Relaxed structures from a DFT study of La in place of Al at the 180° domain wall on (10-10) in wurtzite AlN

They can include metastable forms and reference structures, such as a clean host or a free molecule. Learned potentials proposed many of the starting structures, and made any amorphous part.

The defect with the wall at one place (Al215LaN216), relaxed in r2SCAN+rVV10:
432
Lattice="14.9181 0 0 0 12.4148 0 -0.0006 1.5534 24.2525" pbc="T T T"
N 2.713 2.243 0.939
Al 4.632 2.243 0.943
N 7.684 2.243 0.936
Al 9.603 2.243 0.942
N 12.657 2.243 0.94
Al 14.577 2.243 0.944
N 2.714 5.347 0.936
Al 4.632 5.347 0.942
N 7.683 5.347 0.935
Al 9.603 5.347 0.941
N 12.656 5.347 0.936
Al 14.576 5.347 0.939
N 2.713 8.45 0.938
Al 4.632 8.45 0.943
N 7.684 8.45 0.936
Al 9.604 8.45 0.942
Al 14.577 8.45 0.943
N 12.657 8.45 0.939
N 2.712 11.554 0.938
Al 4.632 11.554 0.943
N 7.684 11.554 0.937
Al 9.604 11.554 0.942
N 12.657 11.554 0.939
Al 14.577 11.554 0.943
N 0.243 0.691 1.806
Al 2.13 0.691 1.799
N 5.215 0.691 1.808
Al 7.102 0.691 1.796
N 10.188 0.691 1.807
Al 12.075 0.691 1.799
N 0.243 3.798 1.802
Al 2.131 3.796 1.797
N 5.215 3.796 1.808
Al 7.102 3.796 1.796
N 10.186 3.796 1.807
Al 12.073 3.796 1.797
N 0.243 6.896 1.803
Al 2.131 6.897 1.797
N 5.215 6.898 1.808
Al 7.102 6.898 1.796
N 10.187 6.898 1.807
Al 12.073 6.898 1.796
N 0.243 10.001 1.806
Al 2.13 10.002 1.798
N 5.215 10.002 1.808
Al 7.102 10.001 1.796
N 10.188 10.002 1.807
Al 12.075 10.002 1.799
N 2.722 0.692 3.597
Al 4.618 0.692 3.603
N 7.696 0.693 3.594
Al 9.591 0.692 3.601
N 12.667 0.692 3.598
Al 14.565 0.693 3.6
N 2.723 3.798 3.595
Al 4.618 3.797 3.602
N 7.694 3.797 3.594
Al 9.589 3.797 3.601
N 12.666 3.797 3.594
Al 14.562 3.802 3.593
N 2.724 6.895 3.595
Al 4.618 6.897 3.602
N 7.694 6.896 3.593
Al 9.589 6.896 3.601
N 12.666 6.896 3.594
Al 14.562 6.892 3.593
N 2.722 10.001 3.597
Al 4.618 10.002 3.603
N 7.696 10.001 3.594
Al 9.591 10.001 3.6
N 12.667 10.002 3.598
Al 14.565 10 3.599
Al 2.134 2.247 4.481
N 5.21 2.245 4.486
Al 7.105 2.246 4.479
N 10.179 2.246 4.487
Al 12.075 2.245 4.48
N 0.238 2.255 4.469
N 0.235 5.347 4.491
Al 2.131 5.347 4.486
N 5.208 5.347 4.493
Al 7.104 5.347 4.484
N 10.18 5.347 4.492
Al 12.076 5.347 4.484
N 0.238 8.438 4.469
Al 2.134 8.447 4.481
N 5.21 8.448 4.486
Al 7.105 8.448 4.479
N 10.179 8.448 4.487
Al 12.075 8.448 4.48
N 0.235 11.554 4.481
Al 2.132 11.554 4.483
N 5.211 11.554 4.486
Al 7.104 11.554 4.475
N 10.183 11.554 4.484
Al 12.079 11.554 4.487
Al 4.627 2.248 6.285
N 12.67 2.246 6.274
N 2.743 2.251 6.276
N 7.699 2.254 6.272
Al 9.584 2.252 6.283
Al 14.559 2.261 6.256
N 2.725 5.347 6.285
Al 4.613 5.347 6.291
N 7.701 5.347 6.279
Al 9.588 5.347 6.291
N 12.674 5.347 6.278
Al 14.561 5.347 6.29
N 2.743 8.442 6.276
Al 4.627 8.446 6.285
N 7.7 8.44 6.272
Al 9.584 8.442 6.283
N 12.67 8.448 6.274
Al 14.559 8.433 6.256
N 2.751 11.554 6.275
Al 4.637 11.554 6.29
N 7.697 11.554 6.267
Al 9.58 11.554 6.276
N 12.668 11.554 6.291
Al 14.56 11.554 6.284
N 0.261 0.721 7.067
Al 2.166 0.694 7.128
N 5.216 0.699 7.146
Al 7.138 0.696 7.136
N 10.144 0.693 7.139
Al 12.064 0.7 7.142
Al 7.115 3.799 7.149
Al 12.091 3.796 7.148
Al 7.115 6.895 7.149
Al 12.091 6.897 7.148
N 0.261 9.972 7.067
Al 2.166 9.999 7.128
N 5.216 9.995 7.146
Al 7.138 9.998 7.136
N 10.144 10.001 7.139
Al 12.064 9.994 7.142
N 0.224 3.794 7.153
Al 2.146 3.793 7.151
N 5.197 3.798 7.155
N 10.171 3.796 7.154
N 0.224 6.899 7.153
Al 2.146 6.901 7.151
N 5.197 6.896 7.155
N 10.171 6.897 7.154
Al 0.289 0.719 8.918
Al 0.289 9.975 8.918
N 2.225 0.676 9.027
Al 5.344 0.707 9.018
N 7.254 0.701 9.015
Al 10.222 0.706 9.022
N 12.121 0.727 9.017
Al 0.313 3.79 9.033
N 2.237 3.787 9.034
Al 5.29 3.797 9.033
N 7.207 3.801 9.027
Al 10.271 3.801 9.034
N 12.191 3.801 9.025
Al 0.313 6.904 9.033
N 2.237 6.907 9.033
Al 5.29 6.897 9.033
N 7.207 6.893 9.027
Al 10.271 6.893 9.034
N 12.191 6.893 9.025
N 2.225 10.018 9.027
Al 5.344 9.986 9.018
N 7.254 9.992 9.015
Al 10.223 9.988 9.022
N 12.121 9.967 9.017
N 14.496 11.554 9.497
Al 2.945 11.554 9.834
N 4.806 11.554 9.844
Al 12.683 11.554 9.798
Al 2.82 2.23 9.895
N 4.717 2.237 9.906
Al 12.743 2.244 9.899
N 14.647 2.224 9.911
Al 7.802 2.258 9.89
N 9.674 2.26 9.901
Al 2.818 5.347 9.891
N 4.705 5.347 9.903
Al 7.793 5.347 9.895
N 9.681 5.347 9.905
Al 12.767 5.347 9.898
N 14.659 5.347 9.902
Al 7.802 8.436 9.89
N 9.674 8.434 9.901
Al 12.743 8.45 9.899
Al 2.82 8.464 9.895
N 4.717 8.457 9.906
N 14.647 8.469 9.911
Al 7.792 11.554 9.904
N 9.689 11.554 9.91
N 2.228 2.229 11.701
Al 0.321 2.322 11.728
Al 5.346 2.264 11.698
N 7.231 2.253 11.69
Al 10.255 2.256 11.697
N 12.135 2.274 11.687
Al 0.342 5.347 11.696
N 2.237 5.347 11.691
Al 5.306 5.347 11.698
N 7.2 5.347 11.694
Al 10.278 5.347 11.702
N 12.167 5.347 11.692
Al 0.321 8.372 11.728
Al 5.346 8.43 11.698
N 7.231 8.441 11.69
Al 10.255 8.438 11.698
N 12.135 8.42 11.687
N 2.228 8.464 11.701
La 0.35 11.555 11.652
N 2.67 11.554 11.69
Al 5.253 11.554 11.7
N 7.188 11.555 11.694
Al 10.31 11.555 11.7
N 12.254 11.555 11.691
Al 2.821 3.796 12.592
N 4.719 3.799 12.592
Al 7.793 3.803 12.596
N 9.684 3.804 12.603
Al 12.757 3.805 12.595
N 14.656 3.851 12.605
N 14.656 6.844 12.605
Al 2.821 6.898 12.592
N 4.719 6.895 12.592
Al 7.793 6.891 12.596
N 9.684 6.891 12.603
Al 12.757 6.889 12.595
Al 12.698 9.935 12.636
Al 2.941 9.963 12.616
N 4.809 9.955 12.622
Al 7.787 10.01 12.588
N 9.7 10.007 12.592
Al 2.941 13.145 12.616
Al 7.787 13.099 12.588
N 9.7 13.102 12.592
N 4.809 13.154 12.622
Al 12.698 13.174 12.636
N 14.535 0.974 12.767
N 14.535 9.721 12.766
Al 0.325 3.805 14.401
N 2.229 3.794 14.386
Al 5.304 3.797 14.389
N 7.2 3.797 14.388
Al 10.28 3.798 14.392
N 12.177 3.797 14.392
Al 0.325 6.89 14.401
N 2.229 6.9 14.386
Al 5.304 6.898 14.389
N 7.2 6.897 14.388
Al 10.28 6.896 14.392
N 12.177 6.898 14.392
N 2.23 10.001 14.376
Al 5.345 9.994 14.409
N 7.233 10.001 14.398
Al 10.254 10.001 14.404
N 12.137 9.998 14.426
N 2.23 13.108 14.376
Al 5.345 13.116 14.409
N 7.232 13.109 14.398
Al 10.254 13.109 14.404
N 12.137 13.112 14.426
Al 0.32 9.939 14.457
Al 0.32 13.171 14.457
Al 2.821 2.247 15.289
N 4.72 2.246 15.291
Al 7.796 2.252 15.29
N 9.686 2.254 15.293
Al 12.761 2.25 15.302
Al 2.815 5.347 15.285
N 4.713 5.347 15.284
Al 7.792 5.347 15.285
N 9.689 5.347 15.289
Al 12.766 5.347 15.292
N 14.662 5.347 15.304
Al 2.821 8.447 15.289
N 4.72 8.448 15.291
Al 7.796 8.443 15.29
N 9.686 8.44 15.293
Al 12.76 8.444 15.302
Al 2.823 11.555 15.275
N 4.727 11.555 15.279
Al 7.8 11.555 15.296
N 9.684 11.555 15.298
Al 12.749 11.555 15.289
N 14.661 11.555 15.276
N 14.658 2.285 15.354
N 14.658 8.41 15.353
N 2.235 2.245 17.083
Al 5.305 2.247 17.083
N 7.202 2.245 17.08
Al 10.278 2.247 17.084
N 12.172 2.248 17.093
Al 0.337 2.26 17.117
Al 0.332 5.347 17.093
N 2.231 5.347 17.079
Al 5.305 5.347 17.077
N 7.202 5.347 17.077
Al 10.278 5.347 17.081
N 12.176 5.347 17.083
Al 0.337 8.435 17.116
N 2.235 8.449 17.083
Al 5.306 8.448 17.083
N 7.202 8.45 17.08
Al 10.278 8.448 17.084
N 12.172 8.447 17.093
Al 0.331 11.555 17.08
N 2.232 11.555 17.07
Al 5.305 11.555 17.079
N 7.201 11.555 17.082
Al 10.282 11.555 17.084
N 12.18 11.555 17.087
Al 2.823 3.798 17.977
N 4.718 3.798 17.976
Al 7.792 3.797 17.974
N 9.688 3.798 17.977
Al 12.765 3.799 17.983
N 14.662 3.805 18
Al 2.823 6.897 17.977
N 4.718 6.897 17.976
Al 7.792 6.898 17.974
N 9.688 6.897 17.977
Al 12.765 6.896 17.983
N 14.662 6.889 18
Al 2.821 10.004 17.972
N 4.717 10.003 17.973
Al 7.793 10.002 17.973
N 9.689 10.002 17.975
Al 12.766 10.001 17.978
N 14.665 10.004 17.981
Al 2.821 13.105 17.972
N 4.717 13.106 17.973
Al 7.793 13.107 17.973
N 9.689 13.107 17.975
Al 12.766 13.109 17.978
N 14.665 13.106 17.981
Al 0.334 3.8 19.783
N 2.233 3.796 19.769
Al 5.306 3.796 19.768
N 7.204 3.796 19.765
Al 10.277 3.796 19.769
N 12.175 3.797 19.773
Al 0.334 6.895 19.783
N 2.233 6.899 19.769
Al 5.306 6.899 19.768
N 7.204 6.899 19.765
Al 10.277 6.899 19.769
N 12.175 6.898 19.773
Al 0.333 10.005 19.772
N 2.232 10.004 19.764
Al 5.306 10.004 19.765
N 7.204 10.003 19.765
Al 10.278 10.003 19.767
N 12.177 10.003 19.769
Al 0.333 13.105 19.773
N 2.232 13.106 19.765
Al 5.306 13.107 19.766
N 7.204 13.107 19.765
Al 10.278 13.107 19.767
N 12.177 13.107 19.769
Al 2.824 2.243 20.655
N 4.719 2.244 20.659
Al 7.796 2.244 20.653
N 9.69 2.244 20.66
Al 12.769 2.244 20.657
N 14.665 2.243 20.665
Al 2.826 5.347 20.658
N 4.719 5.348 20.661
Al 7.796 5.348 20.654
N 9.689 5.348 20.661
Al 12.768 5.347 20.661
N 14.663 5.348 20.674
Al 2.824 8.452 20.654
N 4.719 8.452 20.658
Al 7.796 8.451 20.653
N 9.69 8.452 20.659
Al 12.769 8.451 20.657
N 14.664 8.453 20.664
Al 2.824 11.555 20.654
N 4.719 11.555 20.659
Al 7.796 11.555 20.653
N 9.691 11.555 20.659
Al 12.769 11.555 20.656
N 14.664 11.555 20.664
N 2.226 2.244 22.448
N 7.198 2.244 22.446
N 12.17 2.244 22.45
N 2.226 5.348 22.45
N 7.198 5.348 22.447
N 2.226 8.452 22.447
N 7.198 8.452 22.445
N 12.169 8.452 22.449
N 2.226 11.555 22.447
N 7.198 11.555 22.446
N 12.17 11.555 22.449
Al 0.338 2.243 22.461
Al 5.311 2.244 22.456
Al 10.283 2.244 22.457
Al 0.339 5.348 22.465
Al 5.311 5.348 22.457
Al 10.282 5.348 22.458
N 12.169 5.347 22.452
Al 0.338 8.453 22.459
Al 5.311 8.452 22.456
Al 10.282 8.452 22.456
Al 0.338 11.555 22.46
Al 5.311 11.555 22.456
Al 10.283 11.555 22.456
Al 2.81 3.795 23.314
N 4.729 3.796 23.319
Al 7.781 3.796 23.312
N 9.7 3.796 23.318
Al 12.754 3.795 23.316
N 14.674 3.795 23.321
Al 2.811 6.901 23.313
N 4.73 6.9 23.317
Al 7.781 6.9 23.311
N 9.7 6.9 23.317
Al 12.753 6.9 23.313
N 14.673 6.901 23.318
Al 2.81 10.004 23.313
N 4.729 10.004 23.318
Al 7.782 10.003 23.311
N 9.701 10.003 23.317
Al 12.754 10.004 23.314
N 14.674 10.004 23.319
Al 2.81 13.107 23.314
N 4.729 13.107 23.318
Al 7.782 13.107 23.312
N 9.701 13.107 23.318
Al 12.754 13.107 23.315
N 14.674 13.106 23.32

The defect with the wall at one place (Al215LaN216), relaxed in r2SCAN+rVV10:
432
Lattice="14.9181 0 0 0 12.4148 0 -0.0006 1.5534 24.2525" pbc="T T T"
N 2.715 2.243 0.934
Al 4.634 2.243 0.941
N 7.686 2.243 0.939
Al 9.604 2.242 0.945
N 12.658 2.243 0.941
Al 14.578 2.243 0.942
N 2.716 5.347 0.931
Al 4.635 5.347 0.939
N 7.685 5.346 0.938
Al 9.604 5.346 0.944
N 12.657 5.347 0.938
Al 14.577 5.347 0.936
N 2.715 8.449 0.934
Al 4.634 8.45 0.94
N 12.658 8.449 0.939
Al 14.578 8.449 0.94
N 7.686 8.45 0.938
Al 9.604 8.45 0.944
N 2.715 11.554 0.934
Al 4.634 11.554 0.94
N 7.686 11.554 0.939
Al 9.605 11.554 0.944
N 12.659 11.554 0.94
Al 14.579 11.553 0.941
N 0.246 0.692 1.801
Al 2.134 0.691 1.794
N 5.219 0.691 1.806
Al 7.105 0.691 1.8
N 10.19 0.691 1.81
Al 12.077 0.691 1.8
N 0.246 3.799 1.799
Al 2.134 3.797 1.792
N 5.219 3.795 1.805
Al 7.105 3.795 1.8
N 10.188 3.795 1.81
Al 12.075 3.795 1.799
N 0.246 6.895 1.799
Al 2.134 6.896 1.793
N 5.219 6.898 1.805
Al 7.105 6.898 1.8
N 10.188 6.898 1.81
Al 12.075 6.898 1.799
N 0.246 10 1.8
Al 2.133 10.001 1.794
N 5.219 10.002 1.806
Al 7.106 10.002 1.8
N 10.19 10.002 1.81
Al 12.077 10.002 1.8
N 2.728 0.693 3.59
Al 4.623 0.692 3.599
N 7.701 0.691 3.597
Al 9.595 0.69 3.604
N 12.672 0.692 3.597
Al 14.568 0.695 3.592
N 2.729 3.8 3.587
Al 4.622 3.797 3.598
N 7.699 3.796 3.597
Al 9.593 3.795 3.604
N 12.669 3.797 3.595
Al 14.564 3.803 3.587
N 2.729 6.894 3.587
Al 4.623 6.897 3.599
N 7.699 6.898 3.597
Al 9.593 6.898 3.604
N 12.669 6.896 3.595
Al 14.564 6.891 3.587
N 2.728 10 3.59
Al 4.623 10.001 3.599
N 7.701 10.002 3.597
Al 9.595 10.002 3.604
N 12.672 10 3.597
Al 14.568 9.998 3.591
Al 2.14 2.249 4.475
N 5.218 2.245 4.484
Al 7.115 2.243 4.489
N 10.185 2.243 4.493
Al 12.081 2.245 4.486
N 0.242 2.256 4.462
N 0.239 5.347 4.488
Al 2.14 5.347 4.485
N 5.214 5.347 4.491
Al 7.111 5.347 4.49
N 10.185 5.347 4.493
Al 12.083 5.347 4.491
N 0.242 8.437 4.462
Al 2.14 8.444 4.475
N 5.218 8.448 4.484
Al 7.115 8.45 4.489
Al 12.081 8.448 4.486
N 10.185 8.45 4.493
N 0.244 11.554 4.466
Al 2.142 11.554 4.477
N 5.216 11.554 4.486
Al 7.114 11.554 4.489
N 10.191 11.554 4.493
Al 12.089 11.554 4.489
Al 14.567 2.27 6.244
Al 14.567 8.424 6.244
Al 4.631 2.247 6.276
N 7.706 2.245 6.284
Al 9.603 2.243 6.289
N 12.668 2.249 6.28
N 2.736 2.256 6.261
N 2.727 5.347 6.28
Al 4.626 5.347 6.285
N 7.7 5.347 6.283
Al 9.597 5.347 6.286
N 12.674 5.347 6.285
Al 14.572 5.347 6.284
N 2.736 8.437 6.261
Al 4.631 8.446 6.276
N 7.706 8.449 6.284
Al 9.603 8.45 6.289
N 12.668 8.444 6.28
N 2.733 11.554 6.271
Al 4.633 11.554 6.28
N 7.71 11.554 6.28
Al 9.606 11.554 6.285
N 12.681 11.554 6.284
Al 14.584 11.554 6.258
N 0.25 0.729 7.088
Al 2.143 0.705 7.14
N 0.25 9.964 7.088
Al 2.143 9.989 7.141
N 5.23 0.695 7.161
Al 7.12 0.69 7.169
N 10.192 0.689 7.184
Al 12.087 0.692 7.171
N 0.24 3.796 7.177
Al 2.139 3.794 7.168
N 5.215 3.795 7.178
Al 7.109 3.796 7.173
N 10.187 3.797 7.18
Al 12.081 3.797 7.176
N 0.24 6.897 7.177
Al 2.139 6.899 7.168
N 5.215 6.898 7.178
Al 7.109 6.898 7.173
N 10.187 6.897 7.18
Al 12.081 6.896 7.177
N 5.23 9.998 7.161
Al 7.12 10.003 7.169
N 10.192 10.005 7.184
Al 12.087 10.001 7.171
N 2.777 0.734 8.918
Al 14.595 0.718 8.867
N 2.777 9.96 8.918
Al 14.595 9.976 8.867
Al 4.652 0.71 8.957
N 7.711 0.685 8.969
Al 9.595 0.686 8.982
N 12.697 0.694 8.972
N 2.734 3.793 8.966
Al 4.624 3.794 8.978
N 7.705 3.799 8.966
Al 9.59 3.799 8.975
N 12.677 3.795 8.974
Al 14.566 3.793 8.977
N 2.734 6.901 8.966
Al 4.624 6.9 8.978
N 7.706 6.895 8.966
Al 9.59 6.895 8.975
N 12.677 6.899 8.974
Al 14.566 6.901 8.977
Al 4.652 9.984 8.958
N 7.711 10.009 8.969
Al 9.596 10.008 8.982
N 12.697 10 8.972
N 0.381 11.554 9.48
Al 2.271 11.555 9.731
Al 2.153 2.237 9.833
N 5.222 2.25 9.846
Al 7.14 2.244 9.837
N 10.159 2.242 9.835
Al 12.083 2.246 9.845
N 0.235 5.347 9.838
Al 2.158 5.347 9.831
N 5.198 5.347 9.842
Al 7.118 5.347 9.839
N 10.168 5.347 9.845
Al 12.088 5.347 9.847
N 5.223 8.444 9.846
Al 7.14 8.449 9.837
Al 12.083 8.448 9.845
Al 2.153 8.457 9.833
N 10.159 8.452 9.835
N 5.205 11.554 9.813
Al 7.111 11.554 9.844
Al 12.104 11.554 9.836
N 0.227 2.228 9.851
N 0.227 8.466 9.851
N 10.201 11.554 9.865
N 2.552 11.555 11.601
N 2.236 2.245 11.716
N 7.244 2.247 11.717
Al 0.314 2.341 11.749
Al 5.328 2.256 11.724
Al 10.226 2.26 11.717
N 12.127 2.284 11.718
Al 0.339 5.348 11.716
N 2.258 5.347 11.71
Al 5.292 5.347 11.721
N 7.209 5.347 11.718
Al 10.259 5.347 11.728
N 12.169 5.347 11.723
Al 0.314 8.354 11.749
Al 5.328 8.438 11.724
N 7.244 8.447 11.717
Al 10.227 8.435 11.717
N 12.127 8.41 11.718
N 2.236 8.45 11.716
La 0.148 11.554 11.733
Al 5.222 11.555 11.701
N 7.19 11.555 11.718
Al 10.294 11.555 11.744
N 12.272 11.555 11.759
Al 2.829 3.797 12.585
N 4.716 3.796 12.594
Al 7.79 3.803 12.593
N 9.669 3.805 12.606
Al 12.762 3.811 12.593
N 14.648 3.864 12.607
N 14.648 6.831 12.607
Al 2.829 6.898 12.585
N 4.716 6.898 12.594
Al 7.79 6.891 12.593
N 9.669 6.89 12.606
Al 12.761 6.883 12.593
Al 2.889 9.986 12.565
N 4.76 9.971 12.61
Al 7.787 10.014 12.584
N 9.691 10.007 12.602
Al 2.889 13.124 12.565
N 4.76 13.138 12.61
Al 7.787 13.095 12.584
N 9.691 13.102 12.602
Al 12.671 9.897 12.671
Al 12.671 13.212 12.671
N 14.501 1.039 12.802
N 14.501 9.655 12.802
Al 0.321 3.807 14.405
N 2.224 3.795 14.381
Al 5.301 3.797 14.393
N 7.193 3.798 14.389
Al 10.275 3.798 14.397
N 12.172 3.797 14.395
Al 0.321 6.887 14.405
N 2.223 6.9 14.381
Al 5.301 6.898 14.393
N 7.193 6.896 14.389
Al 10.275 6.897 14.397
N 12.172 6.898 14.395
N 2.215 10.005 14.357
Al 5.323 9.998 14.398
N 7.214 10.001 14.393
Al 10.238 9.998 14.422
N 2.216 13.105 14.358
Al 5.323 13.111 14.398
N 7.214 13.109 14.393
Al 10.238 13.111 14.422
Al 0.312 9.924 14.472
N 12.117 9.993 14.452
N 12.117 13.117 14.452
Al 0.312 13.186 14.472
Al 2.812 2.244 15.277
N 4.711 2.243 15.286
Al 7.78 2.252 15.289
N 9.672 2.257 15.297
Al 12.754 2.258 15.315
Al 2.807 5.347 15.282
N 4.706 5.347 15.283
Al 7.785 5.347 15.285
N 9.684 5.347 15.29
Al 12.76 5.347 15.294
N 14.656 5.347 15.308
Al 7.781 8.443 15.289
N 9.672 8.437 15.297
Al 12.753 8.437 15.315
Al 2.812 8.451 15.276
N 4.711 8.451 15.286
Al 2.807 11.555 15.263
N 4.712 11.555 15.275
Al 7.778 11.555 15.293
N 9.665 11.555 15.304
Al 12.735 11.555 15.298
N 14.646 11.555 15.266
N 14.651 2.295 15.369
N 14.651 8.4 15.368
N 2.231 2.244 17.077
Al 5.296 2.244 17.079
N 7.193 2.245 17.08
Al 10.268 2.248 17.088
Al 0.333 2.263 17.125
N 12.163 2.251 17.102
Al 0.327 5.347 17.095
N 2.225 5.347 17.078
Al 5.299 5.347 17.076
N 7.196 5.347 17.077
Al 10.271 5.347 17.084
N 12.17 5.347 17.087
Al 0.333 8.432 17.125
Al 10.268 8.447 17.088
N 12.163 8.444 17.102
N 2.231 8.451 17.077
Al 5.296 8.45 17.079
N 7.193 8.45 17.081
Al 0.322 11.555 17.078
N 2.221 11.555 17.062
Al 5.294 11.555 17.075
N 7.19 11.555 17.082
Al 10.27 11.555 17.09
N 12.17 11.555 17.096
Al 2.818 3.797 17.973
N 4.713 3.797 17.973
Al 7.785 3.797 17.974
N 9.68 3.799 17.98
Al 12.76 3.8 17.989
N 14.657 3.807 18.006
Al 2.818 6.898 17.973
N 4.713 6.898 17.973
Al 7.785 6.898 17.974
N 9.68 6.896 17.98
Al 12.76 6.895 17.989
N 14.657 6.887 18.006
Al 2.814 10.005 17.967
N 4.709 10.005 17.97
Al 7.783 10.003 17.973
N 9.681 10.002 17.978
Al 12.758 10 17.982
N 14.658 10.005 17.98
Al 2.814 13.104 17.967
N 4.709 13.105 17.971
Al 7.784 13.107 17.973
N 9.681 13.108 17.978
Al 12.758 13.11 17.982
N 14.658 13.105 17.981
Al 0.331 3.8 19.786
N 2.23 3.796 19.767
Al 5.302 3.796 19.765
N 7.199 3.796 19.766
Al 10.272 3.797 19.772
N 12.17 3.798 19.777
Al 0.331 6.894 19.786
N 2.23 6.899 19.766
Al 5.302 6.899 19.765
N 7.199 6.899 19.766
Al 10.272 6.898 19.771
N 12.17 6.897 19.777
Al 0.329 10.006 19.772
N 2.227 10.005 19.761
Al 5.301 10.004 19.763
N 7.198 10.003 19.765
Al 10.273 10.002 19.77
N 12.172 10.003 19.773
Al 0.329 13.105 19.772
N 2.227 13.106 19.761
Al 5.3 13.106 19.764
N 7.198 13.107 19.765
Al 10.273 13.108 19.77
N 12.172 13.108 19.773
Al 2.821 2.243 20.652
N 4.715 2.243 20.657
Al 7.792 2.244 20.654
N 9.686 2.244 20.662
Al 12.765 2.245 20.66
N 14.661 2.242 20.665
Al 2.823 5.348 20.655
N 4.717 5.348 20.659
Al 7.792 5.347 20.655
N 9.685 5.347 20.664
Al 12.765 5.347 20.665
N 14.66 5.347 20.677
Al 2.821 8.453 20.651
N 4.715 8.452 20.656
Al 7.792 8.451 20.654
N 9.686 8.451 20.662
Al 12.765 8.451 20.659
N 14.661 8.453 20.663
Al 2.821 11.555 20.652
N 4.715 11.555 20.657
Al 7.792 11.555 20.653
N 9.687 11.555 20.661
Al 12.764 11.555 20.659
N 14.66 11.555 20.664
N 2.224 2.243 22.445
N 7.196 2.244 22.447
N 2.225 5.348 22.447
N 7.197 5.348 22.448
N 2.224 8.452 22.444
N 7.197 8.452 22.447
N 2.224 11.555 22.445
N 7.197 11.555 22.447
Al 0.337 2.243 22.46
Al 5.31 2.244 22.454
Al 10.28 2.244 22.459
N 12.168 2.244 22.452
Al 0.338 5.347 22.466
Al 5.31 5.348 22.455
Al 10.279 5.348 22.46
N 12.166 5.347 22.455
Al 0.337 8.453 22.458
Al 5.31 8.452 22.453
Al 10.28 8.452 22.458
N 12.167 8.452 22.451
Al 0.336 11.555 22.459
Al 5.31 11.555 22.454
Al 10.28 11.555 22.458
N 12.167 11.555 22.451
Al 2.811 3.795 23.311
N 4.729 3.795 23.316
Al 7.781 3.795 23.314
N 9.7 3.795 23.32
Al 12.752 3.795 23.317
N 14.673 3.794 23.32
Al 2.812 6.901 23.309
N 4.73 6.9 23.314
Al 7.78 6.9 23.314
N 9.699 6.9 23.32
Al 12.751 6.9 23.314
N 14.671 6.901 23.316
Al 2.81 10.004 23.31
N 4.729 10.003 23.315
Al 7.781 10.004 23.314
N 9.7 10.004 23.319
Al 12.752 10.004 23.315
N 14.672 10.004 23.317
Al 2.81 13.107 23.311
N 4.729 13.107 23.315
Al 7.781 13.107 23.314
N 9.7 13.107 23.32
Al 12.753 13.107 23.316
N 14.672 13.106 23.318
